InP
functional: an optimally tuned hybrid with spin-orbit coupling
calculated bandgap energy: 1.39 eV
expt.: band gap 1.35 eV (sphalerite, at Γ)